First-principles data

SrZrAs2 (space group R3m); r2SCAN+rVV10; reflection dip wavelength λ_dip: 530 nm; dip reflectance: 28 %
tetragonal SrRhAl₄Si₂ (space group P4/mmm); r²SCAN; reflection dip wavelength λ_dip: 430 nm; dip reflectance: 49 %
Sc2Cu4Zn3 (space group C2/m); r²SCAN; reflection dip wavelength λ_dip: 440 nm; dip reflectance: 38 %
tetragonal UPS (space group P4/nmm); r²SCAN; reflection dip wavelength λ_dip: 480 nm; dip reflectance: 29 %
rhombohedral BaSr₃In₃ (space group R-3m); r²SCAN; reflection dip wavelength λ_dip: 540 nm; dip reflectance: 40 %
hexagonal La₃IrAl₃Ge₂ (space group P-62m); r²SCAN; reflection dip wavelength λ_dip: 570 nm; dip reflectance: 49 %
rhombohedral Gd₂PtAl₆Si₄ (space group R-3m); r²SCAN; reflection dip wavelength λ_dip: 480 nm; dip reflectance: 46 %
tetragonal Ba₂Sr₂Au (space group P4/mmm); r²SCAN; reflection dip wavelength λ_dip: 480 nm; dip reflectance: 48 %
monoclinic Y₄CNS₂ (space group P2/m); r²SCAN; reflection dip wavelength λ_dip: 390 nm; dip reflectance: 20 %
cubic CoSn₂ (space group Fm-3m); r²SCAN; reflection dip wavelength λ_dip: 430 nm; dip reflectance: 37 %
hexagonal PuNi₅ (space group P6/mmm); r²SCAN; reflection dip wavelength λ_dip: 690 nm; dip reflectance: 61 %
orthorhombic Hf₂ZrNiIr₂Al₃ (space group Amm2); r²SCAN; reflection dip wavelength λ_dip: 600 nm; dip reflectance: 50 %